BaZn (Pm-3m), (110) slab, 11.3 Å thick film
functional: vdW-DF3-opt1
work function: 2.74 eV

Pd3AuSn6 (R-3m), (11-20) slab, 8.8 Å thick film
functional: HSE06
work function: 4.49 eV

HfRh6Al5 (Cmmm), (010) slab, 12.6 Å thick film
functional: SOGGA
work function: 4.94 eV

RuNi3Al4 (P4/mmm), (110) slab, 10.4 Å thick film
functional: N12
work function: 4.58 eV

RhPtGe2 (Pmn21), (010) surface, 16.6 Å film
functional: PBEsol
work function: 4.81 eV

YNbSi (I4/mmm), (100) slab, 7.9 Å thick film
functional: r2SCAN+SOC
work function: 3.53 eV

Mg4ZnSn3 (P4/mmm), (110) slab, 9.1 Å thick film
functional: HISS
work function: 3.78 eV

BaMgAu (P4/nmm), (101) slab, 11.9 Å thick film
functional: r2SCAN+SOC
work function: 3.36 eV